Simulation summary

rev-vdW-DF2 gives conversion of one Ru(CH₂CHCHCH₂)(CO)₃(g) with 4 HCOOH(g) to Ru(s), releasing 11 CO(g) and 7 H₂(g) (remark: this method missed its lab check, putting depositions too far uphill) an electronic energy of reaction of 12.14 eV, a Gibbs reaction energy at 200 °C, all gases at 1 bar each of 1.63 eV, a Gibbs reaction energy at 300 °C, all gases at 1 bar each of -0.16 eV and a Gibbs reaction energy at 400 °C, all gases at 1 bar each of -1.95 eV.
r2SCAN+rVV10//rev-vdW-DF2 gives the reaction Mo((CH3)3CN)2(N(CH3)2)2(g) + 3 CH3CH(CH3)OH(g) → Mo(s) + 3 CH3C(CH3)O(g) + 4 CH3NCH2(g) + 4 CH4(g) (remark: this method missed its lab check, putting depositions too far uphill) an electronic energy of reaction of 4.53 eV, a Gibbs reaction energy at 200 °C, all gases at 1 bar each of -1.53 eV, a Gibbs reaction energy at 300 °C, all gases at 1 bar each of -2.64 eV and a Gibbs reaction energy at 400 °C, all gases at 1 bar each of -3.73 eV.
RPBE//rev-vdW-DF2 predicts that the reaction Ir(CH2CHCH2)(CO)3(g) + 1/2 H2(g) → Ir(s) + CH3CHCH2(g) + 3 CO(g) (remark: this method missed its lab check, putting depositions too far uphill) has an electronic energy of reaction of 1.27 eV, a Gibbs reaction energy at 200 °C, all gases at 1 bar each of -0.59 eV, a Gibbs reaction energy at 300 °C, all gases at 1 bar each of -0.96 eV and a Gibbs reaction energy at 400 °C, all gases at 1 bar each of -1.32 eV.
optB88-vdW//rev-vdW-DF2 gives the reaction Rh(C2H4)2(acac)(g) + 3 Zn(C2H5)2(g) → Rh(s) + 3 Zn(g) + 19/2 C2H4(g) + 2 CO(g) + 7/2 H2(g) (acac: acetylacetonate) (remark: this method missed its lab check, putting depositions too far uphill) an electronic energy of reaction of 9.46 eV, a Gibbs reaction energy at 200 °C, all gases at 1 bar each of -0.89 eV, a Gibbs reaction energy at 300 °C, all gases at 1 bar each of -2.78 eV and a Gibbs reaction energy at 400 °C, all gases at 1 bar each of -4.64 eV.